Simulation summary

ordered Cd0.2Hg0.4Zn0.4Se (1 0 0) (Imm2), t_film = 8.3 Å | PBEsol | ionization potential (IP): 5.35 eV
ordered ZnSn0.5Ge0.5As2 (1 0 0) (I-4), t_film = 11.5 Å | PBEsol | ionization potential (IP): 5.01 eV
Cu2FeAlO4 (copper iron aluminum oxide) (P-3m1), (11-20)-oriented surface, t_film = 7.0 Å | BEEF-vdW (remark: doubtful: the run may have ended in a false, metastable or unconverged electronic or spin state) | ionization potential (IP): 4.92 eV
NaHF2 (Pnnm), (001) surface, 6.9 Å film | SCAN+rVV10 | ionization potential (IP): 8.73 eV
anti-PbCl2-type dicesium sulfide (1 1 0), t_film = 13.5 Å | PBEsol | ionization potential (IP): 2.69 eV
ordered AlP0.5As0.5 (1 1 0) (I-42d), t_film = 7.9 Å | r2SCAN | ionization potential (IP): 5.83 eV
In2Ga4As3Sb3 (10-10) (P31m), t_film = 6.4 Å | HISS+SOC | ionization potential (IP): 5.47 eV
In2HfO5 (indium hafnium oxide), (001)-cut slab, about 11 Å thick, orientation given in the ordered crystal's axes, with scandium in place of the outermost indium | TASK | ionization potential (IP): 5.39 eV
GdO2 (gadolinium oxide) (C2/m), (0 1 0)-oriented surface, t_film = 7.8 Å | HSE06 | ionization potential (IP): 5.10 eV
WSeTe (Pmmn), sheet, 2 layers | r²SCAN-L | ionization potential (IP): 4.85 eV
MnPtSe4 (C2/m), sheet, 1 layer | r²SCAN+rVV10 (remark: not the ground state) | ionization potential (IP): 5.55 eV
Hf2PtSe3Te3, sulfur-on-selenium substitution (site 2 of 3) in a sheet, 1 of 9 replaced | HSE06 | ionization potential (IP): 5.26 eV